{"formula": "Ga5P3Te3", "sg": "Pmm2", "xc": "Boltzmann equation in the hybrid HSE06", "proportion of lattice thermal conductivity due to interband phonon tunnelling at 300 K (Boltzmann transport, HSE06) [%]": 1.08, "mean frequency-normalised phonon linewidth at 300 K from HSE06 Boltzmann transport [%]": 1.00}